gas-phase EI fragmentation pathway AuCl(C2H4) + e⁻ → Au(C2H4) + Cl⁺ + 2e⁻ by ωB97M-V//ωB97X-D3(BJ) (remark: not checked against measurements) → thermochemical threshold energy at 0 K 17.50 eV